First-principles data

Within r2SCAN, La3Al4Si4 (Immm) is found to have an average QTAIM charge of La of 1.33 e, an average QTAIM charge of Al of 1.19 e and an average QTAIM charge of Si of -2.18 e.